Relaxed structures from a DFT study of CH2 adsorbed on Mo(110) precovered with 1.1 PhMe per nm²

They can include metastable forms and reference structures, such as a clean host or a free molecule. Learned potentials proposed many of the starting structures, and made any amorphous part.

A slab (C15H18Mo100), relaxed in rev-vdW-DF2 with the first 50 atoms held:
133
Lattice="13.6343 0 0 -4.5448 12.8545 0 0 0 25" pbc="T T F"
Mo 0 0 6
Mo 2.727 0 6
Mo 5.454 0 6
Mo 8.181 0 6
Mo 10.907 0 6
Mo -0.909 2.571 6
Mo 1.818 2.571 6
Mo 4.545 2.571 6
Mo 7.272 2.571 6
Mo 9.998 2.571 6
Mo -1.818 5.142 6
Mo 0.909 5.142 6
Mo 3.636 5.142 6
Mo 6.363 5.142 6
Mo 9.089 5.142 6
Mo -2.727 7.713 6
Mo 0 7.713 6
Mo 2.727 7.713 6
Mo 5.454 7.713 6
Mo 8.181 7.713 6
Mo -3.636 10.284 6
Mo -0.909 10.284 6
Mo 1.818 10.284 6
Mo 4.545 10.284 6
Mo 7.272 10.284 6
Mo 0.909 1.286 8.226
Mo 3.636 1.286 8.226
Mo 6.363 1.286 8.226
Mo 9.089 1.286 8.226
Mo 11.816 1.286 8.226
Mo 0 3.856 8.226
Mo 2.727 3.856 8.226
Mo 5.454 3.856 8.226
Mo 8.181 3.856 8.226
Mo 10.907 3.856 8.226
Mo -0.909 6.427 8.226
Mo 1.818 6.427 8.226
Mo 4.545 6.427 8.226
Mo 7.272 6.427 8.226
Mo 9.999 6.427 8.226
Mo -1.818 8.998 8.226
Mo 0.909 8.998 8.226
Mo 3.636 8.998 8.226
Mo 6.363 8.998 8.226
Mo 9.089 8.998 8.226
Mo -2.727 11.569 8.226
Mo 0 11.569 8.226
Mo 2.727 11.569 8.226
Mo 5.454 11.569 8.226
Mo 8.181 11.569 8.226
Mo 5.475 0.014 10.418
Mo -0.9 2.565 10.44
Mo 7.285 2.578 10.446
Mo 0.918 5.15 10.447
Mo 5.457 7.71 10.44
Mo 10.904 7.69 10.428
Mo -0.913 10.289 10.45
Mo 6.361 12.842 10.446
Mo 2.727 0.008 10.479
Mo 8.187 0.002 10.452
Mo 1.817 2.586 10.462
Mo 4.557 2.567 10.468
Mo 10.015 2.567 10.46
Mo -1.802 5.126 10.462
Mo 3.635 5.125 10.454
Mo 6.345 5.143 10.458
Mo 9.072 5.155 10.453
Mo -0.006 7.711 10.467
Mo 2.732 7.708 10.478
Mo 8.173 7.727 10.46
Mo -3.624 10.273 10.472
Mo 1.806 10.292 10.462
Mo 4.556 10.278 10.468
Mo 7.289 10.292 10.45
Mo 9.08 12.852 10.465
Mo 3.679 1.27 12.578
Mo 6.367 1.255 12.595
Mo 9.081 1.284 12.583
Mo 2.739 3.845 12.578
Mo 5.49 3.831 12.592
Mo 8.198 3.823 12.586
Mo 10.863 3.879 12.599
Mo -0.9 6.445 12.596
Mo 1.807 6.427 12.579
Mo 10.041 6.426 12.568
Mo -1.811 8.991 12.634
Mo 0.956 8.99 12.632
Mo 3.583 9.035 12.614
Mo 9.108 8.975 12.58
Mo -2.717 11.524 12.644
Mo 0.045 11.574 12.631
Mo 2.729 11.57 12.606
Mo 5.449 11.578 12.572
Mo 8.198 11.55 12.578
Mo 0.957 1.252 12.738
Mo 11.834 1.286 12.679
Mo -0.003 3.841 12.689
Mo 4.567 6.426 12.693
Mo 7.309 6.4 12.732
Mo 6.366 8.991 12.68
C -1.251 10.567 14.087
H -1.203 9.481 14.492
C 12.046 3.029 14.58
C 4.781 8.183 14.578
C 0.855 2.844 14.835
H 11.151 3.643 14.846
C 5.803 5.954 14.84
H 3.894 8.809 14.846
C 13.066 0.795 14.873
C 0.751 1.395 14.927
C 11.885 1.602 14.864
C -0.308 3.7 14.865
C 7.125 6.555 14.922
C 4.598 6.748 14.867
C 7.231 8.001 14.88
C 6.065 8.827 14.868
H -1.25 11.129 15.038
H 1.802 3.277 15.185
H 5.722 4.916 15.19
H 8.178 8.441 15.213
H 8.437 12.607 15.206
H 10.966 1.232 15.323
H 6.09 9.816 15.327
H 1.561 0.839 15.404
H -1.112 5.636 15.415
H 7.933 5.984 15.385
H 2.505 6.816 15.41
C -0.313 4.939 15.728
H 3.287 5.227 15.668
H 0.645 5.473 15.668
C 3.438 6.316 15.728
H -0.495 4.673 16.787
H 3.615 6.582 16.788

A slab (C15H18Mo100), relaxed in rev-vdW-DF2 with the first 50 atoms held:
133
Lattice="13.6343 0 0 -4.5448 12.8545 0 0 0 25" pbc="T T F"
Mo 0 0 6
Mo 2.727 0 6
Mo 5.454 0 6
Mo 8.181 0 6
Mo 10.907 0 6
Mo -0.909 2.571 6
Mo 1.818 2.571 6
Mo 4.545 2.571 6
Mo 7.272 2.571 6
Mo 9.998 2.571 6
Mo -1.818 5.142 6
Mo 0.909 5.142 6
Mo 3.636 5.142 6
Mo 6.363 5.142 6
Mo 9.089 5.142 6
Mo -2.727 7.713 6
Mo 0 7.713 6
Mo 2.727 7.713 6
Mo 5.454 7.713 6
Mo 8.181 7.713 6
Mo -3.636 10.284 6
Mo -0.909 10.284 6
Mo 1.818 10.284 6
Mo 4.545 10.284 6
Mo 7.272 10.284 6
Mo 0.909 1.286 8.226
Mo 3.636 1.286 8.226
Mo 6.363 1.286 8.226
Mo 9.089 1.286 8.226
Mo 11.816 1.286 8.226
Mo 0 3.856 8.226
Mo 2.727 3.856 8.226
Mo 5.454 3.856 8.226
Mo 8.181 3.856 8.226
Mo 10.907 3.856 8.226
Mo -0.909 6.427 8.226
Mo 1.818 6.427 8.226
Mo 4.545 6.427 8.226
Mo 7.272 6.427 8.226
Mo 9.999 6.427 8.226
Mo -1.818 8.998 8.226
Mo 0.909 8.998 8.226
Mo 3.636 8.998 8.226
Mo 6.363 8.998 8.226
Mo 9.089 8.998 8.226
Mo -2.727 11.569 8.226
Mo 0 11.569 8.226
Mo 2.727 11.569 8.226
Mo 5.454 11.569 8.226
Mo 8.181 11.569 8.226
Mo 10.908 0.001 10.433
Mo -0.907 2.578 10.438
Mo 0.915 5.15 10.448
Mo 6.379 5.154 10.43
Mo 2.719 7.702 10.445
Mo 10.902 7.707 10.45
Mo 4.546 10.281 10.437
Mo -1.822 12.831 10.417
Mo 5.442 0.008 10.461
Mo 8.184 0.003 10.479
Mo 13.626 0 10.477
Mo 10.005 2.55 10.455
Mo 1.816 2.562 10.478
Mo 4.536 2.572 10.457
Mo 7.266 2.58 10.461
Mo -1.797 5.139 10.452
Mo 3.644 5.136 10.476
Mo 9.115 5.125 10.461
Mo -0.007 7.716 10.468
Mo 5.435 7.714 10.453
Mo 8.16 7.723 10.46
Mo -0.906 10.281 10.452
Mo 1.825 10.279 10.468
Mo 7.267 10.305 10.457
Mo 10 10.271 10.45
Mo 0.96 1.235 12.598
Mo 6.394 1.242 12.629
Mo 3.639 1.256 12.641
Mo 9.065 1.323 12.588
Mo 5.449 3.845 12.642
Mo 2.743 3.896 12.632
Mo 8.14 3.861 12.585
Mo -0.933 6.436 12.587
Mo 1.822 6.434 12.572
Mo 4.567 6.429 12.572
Mo 7.277 6.4 12.572
Mo 9.993 6.445 12.58
Mo -1.819 9.002 12.608
Mo 0.897 8.998 12.589
Mo 9.122 8.982 12.589
Mo 8.217 11.53 12.581
Mo -2.701 11.573 12.592
Mo 0 11.56 12.609
Mo 2.683 11.609 12.615
Mo 11.813 1.31 12.661
Mo -0.002 3.847 12.682
Mo 10.885 3.875 12.745
Mo 3.647 9.009 12.683
Mo 6.393 8.973 12.737
Mo 5.464 11.547 12.658
C 4.098 2.842 14.094
H 5.13 3.167 14.51
C -0.252 2.07 14.607
C 3.9 10.784 14.617
C 12.079 1.452 14.839
C 10.924 2.312 14.796
C -1.253 4.325 14.831
C 4.912 8.535 14.835
C 6.36 10.553 14.794
C 5.202 11.407 14.839
H 0.621 1.431 14.873
C -0.08 3.497 14.864
C 11.026 3.772 14.918
C 6.265 9.093 14.915
C 3.737 9.358 14.867
H 3.023 11.416 14.886
H 3.56 2.66 15.042
H 9.967 1.89 15.138
H 7.317 10.98 15.13
H -1.147 5.361 15.18
H 4.81 7.497 15.18
H 12.019 0.484 15.34
H 0.828 3.864 15.346
H 2.825 8.985 15.337
H 5.261 12.379 15.332
H 8.99 4.139 15.575
H 10.032 5.579 15.591
H 7.271 7.291 15.585
H 8.306 8.736 15.564
C 10.014 4.492 15.781
C 7.284 8.378 15.774
H 7.074 8.543 16.848
H 10.228 4.326 16.855

A slab (C15H18Mo100), relaxed in rev-vdW-DF2 with the first 50 atoms held:
133
Lattice="13.6343 0 0 -4.5448 12.8545 0 0 0 25" pbc="T T F"
Mo 0 0 6
Mo 2.727 0 6
Mo 5.454 0 6
Mo 8.181 0 6
Mo 10.907 0 6
Mo -0.909 2.571 6
Mo 1.818 2.571 6
Mo 4.545 2.571 6
Mo 7.272 2.571 6
Mo 9.998 2.571 6
Mo -1.818 5.142 6
Mo 0.909 5.142 6
Mo 3.636 5.142 6
Mo 6.363 5.142 6
Mo 9.089 5.142 6
Mo -2.727 7.713 6
Mo 0 7.713 6
Mo 2.727 7.713 6
Mo 5.454 7.713 6
Mo 8.181 7.713 6
Mo -3.636 10.284 6
Mo -0.909 10.284 6
Mo 1.818 10.284 6
Mo 4.545 10.284 6
Mo 7.272 10.284 6
Mo 0.909 1.286 8.226
Mo 3.636 1.286 8.226
Mo 6.363 1.286 8.226
Mo 9.089 1.286 8.226
Mo 11.816 1.286 8.226
Mo 0 3.856 8.226
Mo 2.727 3.856 8.226
Mo 5.454 3.856 8.226
Mo 8.181 3.856 8.226
Mo 10.907 3.856 8.226
Mo -0.909 6.427 8.226
Mo 1.818 6.427 8.226
Mo 4.545 6.427 8.226
Mo 7.272 6.427 8.226
Mo 9.999 6.427 8.226
Mo -1.818 8.998 8.226
Mo 0.909 8.998 8.226
Mo 3.636 8.998 8.226
Mo 6.363 8.998 8.226
Mo 9.089 8.998 8.226
Mo -2.727 11.569 8.226
Mo 0 11.569 8.226
Mo 2.727 11.569 8.226
Mo 5.454 11.569 8.226
Mo 8.181 11.569 8.226
Mo 12.722 2.575 10.445
Mo 0.91 5.149 10.444
Mo 6.365 5.15 10.412
Mo 8.177 7.717 10.436
Mo 9.993 10.288 10.441
Mo -1.824 12.831 10.421
Mo 6.351 12.853 10.443
Mo 5.446 0.004 10.476
Mo 8.172 0.013 10.463
Mo 13.617 0.007 10.481
Mo 1.814 2.562 10.476
Mo 4.537 2.571 10.454
Mo 7.27 2.584 10.464
Mo 10.008 2.557 10.45
Mo -1.796 5.134 10.45
Mo 3.635 5.145 10.472
Mo 9.101 5.135 10.47
Mo -0.012 7.711 10.457
Mo 2.715 7.718 10.456
Mo 5.46 7.701 10.458
Mo 10.895 7.719 10.462
Mo -0.911 10.275 10.459
Mo 1.816 10.287 10.451
Mo 4.561 10.277 10.47
Mo 7.29 10.288 10.458
Mo 0.974 1.249 12.596
Mo 6.39 1.233 12.63
Mo 3.638 1.258 12.645
Mo 9.07 1.296 12.596
Mo 5.448 3.839 12.606
Mo 8.14 3.834 12.567
Mo 2.748 3.907 12.632
Mo -0.92 6.449 12.589
Mo 1.821 6.438 12.584
Mo 10.029 6.421 12.574
Mo 4.523 6.46 12.577
Mo -1.806 9.011 12.588
Mo 0.914 9.005 12.606
Mo 3.594 9.025 12.595
Mo -2.707 11.572 12.572
Mo 0.008 11.569 12.61
Mo 2.712 11.572 12.606
Mo 5.436 11.586 12.573
Mo 8.162 11.578 12.58
Mo 11.818 1.308 12.705
Mo 0.003 3.852 12.685
Mo 10.871 3.873 12.74
Mo 7.252 6.426 12.652
Mo 6.335 9.017 12.745
Mo 9.059 8.99 12.693
C 4.104 2.857 14.088
H 5.137 3.206 14.487
C -0.201 2.14 14.576
C 8.839 7.198 14.614
H 0.684 1.51 14.838
C 10.986 2.35 14.833
C 7.552 6.546 14.838
C 6.372 7.364 14.802
C 12.144 1.482 14.869
C -0.026 3.562 14.877
C 11.109 3.799 14.922
C -1.194 4.382 14.878
H 9.736 6.593 14.87
C 8.969 8.626 14.875
C 6.433 8.824 14.926
C 7.77 9.414 14.858
H 3.596 2.648 15.047
H 5.431 6.902 15.135
H 10.042 1.926 15.199
H -1.094 5.423 15.208
H 7.846 10.445 15.216
H 0.901 3.927 15.321
H 7.508 5.551 15.287
H 9.87 9.019 15.349
H 10.312 4.354 15.422
H 4.379 9.108 15.563
H 5.355 10.588 15.599
H 8.431 12.468 15.553
H 6.651 12.589 15.729
C 12.142 0.294 15.798
C 5.386 9.502 15.782
H 12.273 0.621 16.848
H 5.594 9.336 16.857

A slab (C15H18Mo100), relaxed in rev-vdW-DF2 with the first 50 atoms held:
133
Lattice="13.6343 0 0 -4.5448 12.8545 0 0 0 25" pbc="T T F"
Mo 0 0 6
Mo 2.727 0 6
Mo 5.454 0 6
Mo 8.181 0 6
Mo 10.907 0 6
Mo -0.909 2.571 6
Mo 1.818 2.571 6
Mo 4.545 2.571 6
Mo 7.272 2.571 6
Mo 9.998 2.571 6
Mo -1.818 5.142 6
Mo 0.909 5.142 6
Mo 3.636 5.142 6
Mo 6.363 5.142 6
Mo 9.089 5.142 6
Mo -2.727 7.713 6
Mo 0 7.713 6
Mo 2.727 7.713 6
Mo 5.454 7.713 6
Mo 8.181 7.713 6
Mo -3.636 10.284 6
Mo -0.909 10.284 6
Mo 1.818 10.284 6
Mo 4.545 10.284 6
Mo 7.272 10.284 6
Mo 0.909 1.286 8.226
Mo 3.636 1.286 8.226
Mo 6.363 1.286 8.226
Mo 9.089 1.286 8.226
Mo 11.816 1.286 8.226
Mo 0 3.856 8.226
Mo 2.727 3.856 8.226
Mo 5.454 3.856 8.226
Mo 8.181 3.856 8.226
Mo 10.907 3.856 8.226
Mo -0.909 6.427 8.226
Mo 1.818 6.427 8.226
Mo 4.545 6.427 8.226
Mo 7.272 6.427 8.226
Mo 9.999 6.427 8.226
Mo -1.818 8.998 8.226
Mo 0.909 8.998 8.226
Mo 3.636 8.998 8.226
Mo 6.363 8.998 8.226
Mo 9.089 8.998 8.226
Mo -2.727 11.569 8.226
Mo 0 11.569 8.226
Mo 2.727 11.569 8.226
Mo 5.454 11.569 8.226
Mo 8.181 11.569 8.226
Mo 5.468 0.01 10.415
Mo -0.904 2.564 10.44
Mo 7.276 2.576 10.446
Mo 9.086 5.135 10.434
Mo 5.446 7.716 10.44
Mo 10.894 7.69 10.421
Mo -0.915 10.288 10.44
Mo 2.714 0.004 10.476
Mo 8.181 0.003 10.46
Mo 1.81 2.589 10.459
Mo 4.55 2.572 10.456
Mo 10.007 2.563 10.469
Mo -1.803 5.13 10.469
Mo 3.628 5.128 10.455
Mo 6.355 5.149 10.467
Mo 0.916 5.155 10.453
Mo -0.012 7.719 10.473
Mo 2.726 7.697 10.464
Mo 8.17 7.719 10.469
Mo -3.63 10.27 10.465
Mo 1.832 10.277 10.477
Mo 4.564 10.283 10.458
Mo 7.283 10.295 10.456
Mo 6.354 12.842 10.455
Mo 9.074 12.85 10.466
Mo 3.678 1.28 12.563
Mo 6.361 1.277 12.597
Mo 9.069 1.298 12.587
Mo 2.745 3.836 12.584
Mo 5.482 3.84 12.589
Mo 8.176 3.854 12.611
Mo 10.85 3.895 12.604
Mo -0.915 6.437 12.6
Mo 1.803 6.437 12.58
Mo 7.333 6.389 12.608
Mo 10.017 6.445 12.586
Mo -1.818 8.964 12.636
Mo 0.902 8.983 12.614
Mo 9.111 9.002 12.585
Mo 8.208 11.549 12.582
Mo -2.694 11.551 12.649
Mo 0.003 11.581 12.62
Mo 2.69 11.594 12.582
Mo 5.428 11.576 12.579
Mo 0.952 1.256 12.734
Mo 11.825 1.282 12.68
Mo -0.007 3.847 12.693
Mo 4.55 6.431 12.678
Mo 6.348 8.99 12.677
Mo 3.605 9.015 12.752
C -1.253 10.512 14.089
H -0.243 10.901 14.5
C 12.077 3.068 14.584
C 6.143 7.25 14.623
C 0.886 2.846 14.82
C 3.683 7.447 14.827
C 5.097 9.488 14.82
C 13.069 0.818 14.878
C 0.762 1.399 14.922
C 11.899 1.64 14.863
C -0.266 3.719 14.868
H 11.192 3.693 14.855
C 4.852 6.612 14.859
H 7.031 6.634 14.889
C 6.287 8.681 14.859
C 3.756 8.908 14.931
H -1.762 10.252 15.034
H 1.842 3.269 15.162
H 2.738 7.003 15.169
H 5.186 10.53 15.157
H 8.427 12.633 15.216
H 10.978 1.286 15.329
H 4.807 5.631 15.335
H 7.195 9.072 15.322
H 1.569 0.833 15.393
H -1.011 5.682 15.421
H 1.72 9.219 15.608
H 2.713 10.696 15.585
C -0.234 4.958 15.728
H 0.742 5.463 15.657
C 2.734 9.614 15.793
H -0.414 4.701 16.79
H 2.964 9.472 16.867
